MoRhPt4 intermetallic [C2/m] by DFT (r2SCAN) -> ΔE_f -0.22 eV per atom
SrFe4Am3O12 (strontium iron americium oxide) [Pm] by r2SCAN+U -> Sr 4d PDOS at E_F (states/eV/Sr atom) 0.021, Fe 3d PDOS at E_F (states/eV/Fe atom) 0.032, Am 6d PDOS at E_F (states/eV/Am atom) 0.036, Am 5f PDOS at E_F (states/eV/Am atom) 2.20, O 2p PDOS at E_F (states/eV/O atom) 0.12
MnCuAl2 intermetallic [P4/mmm] by DFT (r2SCAN) -> 3d-projected electron count per Mn site in the occupied bands 5.9, occupied Mn 3d band centre relative to E_F -2.50 eV, 3d-projected electron count per Cu site in the occupied bands 9.7, occupied Cu 3d band centre relative to E_F -3.85 eV, 3p-projected electron count per Al site in the occupied bands 2.5, occupied Al 3p band centre relative to E_F -4.10 eV
Ag2Sc2USe6 (silver scandium uranium selenide) [C2/m] by r2SCAN+rVV10 -> absolute value of the spin moment μ_S at the U site (SOC included) 1.86 μB
La6InSb2Te3 [C2/m] by r2SCAN+rVV10 -> ΔE_f -1.54 eV per atom
Sc3Zr3RuBi2 intermetallic [P-62m] by DFT (r2SCAN) -> ΔE_f -0.47 eV per atom
CaIrSn3 intermetallic [I4mm], 193Ir Mössbauer resonance by DFT (r2SCAN) -> Ir Mössbauer isomer shift with respect to iridium metal -0.28 mm/s
Mg2Pd4InSn [R-3m] by DFT (r2SCAN) -> second-order elastic constant C11 197 GPa, second-order elastic constant C12 95.4 GPa, second-order elastic constant C13 78.4 GPa, second-order elastic constant C33 216 GPa, second-order elastic constant C44 34.1 GPa, second-order elastic constant C14 -22.8 GPa